We ran RPBE + Boltzmann transport on ordered Mg0.5Zn0.5Ag (Fm-3m) (remark: the same calculation in r2SCAN missed its lab check) and found that its electron mean free path at 295 K, as ρλ over the phonon-limited resistivity is 16.1 nm and its current-weighted electron mean free path at 295 K is 16.8 nm.
When Ni2SrGe (P63/mmc) is calculated with RPBE + Boltzmann transport (remark: the same calculation in r2SCAN missed its lab check), the electron mean free path at 295 K, as ρλ over the phonon-limited resistivity (along a) is 9.02 nm, the electron mean free path at 295 K, as ρλ over the phonon-limited resistivity (along c) is 7.23 nm, the current-weighted electron mean free path at 295 K (along a) is 9.23 nm and the current-weighted electron mean free path at 295 K (along c) is 9.55 nm.
We ran r2SCAN + Boltzmann transport on CsCl-type OsSi (remark: this method missed its lab check) and found that its electron mean free path at 295 K, as ρλ over the phonon-limited resistivity is 35.7 nm and its current-weighted electron mean free path at 295 K is 41.0 nm.